* HfSSe [P3m1], +2.4% shear strain between [11-20] and [1-100]: PET-OMat-S+D3(BJ) (machine-learned potential) E(ε) − E(0) 2.062 meV per atom, shear stress component 1.205 GPa
* monoclinic InNbO2Te2 [P2_1, monoclinic], +1% strain applied along the [001] axis: PET-OMat-S (machine-learned potential) E(ε) − E(0) 0.251 meV per atom, tension-positive uniaxial stress 0.381 GPa